DFT results

At the TASK level, IrAgRb<sub>2</sub>Cl<sub>6</sub> in P-3m1 (remark: doubtful) shows an electron effective mass of 1.95 m_e.

According to r2SCAN+D3(BJ), CdHe<sub>2</sub>TiF<sub>6</sub> in Fm-3m (remark: doubtful) has an electron effective mass of 8.88 m_e.

According to GGA-PBEsol, Ir<sub>3</sub>CoSb<sub>4</sub>Se<sub>4</sub> in R3 has an electron effective mass of 0.37 m_e.

According to AK13, AuAg<sub>2</sub>Li<sub>3</sub>F<sub>6</sub> in C2/m has an electron effective mass of 1.69 m_e.

According to HSE, magnesium tantalate in C2/m (remark: doubtful) has an electron effective mass of 1.47 m_e.

According to GGA-PBEsol, Pb<sub>2</sub>CaF<sub>6</sub> in Immm has an electron effective mass of 0.74 m_e.

According to TM, Ga<sub>2</sub>SiSe in I-42d (remark: doubtful: the cell isn't fully relaxed) has an electron effective mass of 0.19 m_e.

At the r2SCAN+D3(BJ)-ATM+SOC level, YBS<sub>3</sub> in C2/m shows an electron effective mass of 0.96 m_e.